* amorphous SiO2 with an amorphous Hf0.5Zr0.5O2 overlayer, O atom (bonded to 2 Zr at 2.05 to 2.37 Å and 2 Hf at 2.17 to 2.30 Å; 5.6 Å into the amorphous Hf0.5Zr0.5O2 from the interface) in a stack: r²SCAN ΔSCF on HSE06 geometries (remark: atoms' shifts narrowly missed their lab check; one small model of the interface) O 1s BE shift (reference: mean peak position inside the amorphous Hf0.5Zr0.5O2 film) -0.04 eV
* Si0.5Ge0.5(100) with Si–OH and Ge–H on every dimer, alternating sides along the dimer row, O atom (in CO2; bonded to C, and to Si of the surface) of reacted CO2 (inserted into a surface Ge-Si bond), adsorbed at an areal density of 0.82/nm²: PBEsol ΔSCF on r²SCAN+rVV10 geometries (remark: not checked against measurements; one random arrangement of the alloy; other products may be lower) O 1s XPS chemical shift referenced to the O atom bonded to C in the free CO2 molecule -4.77 eV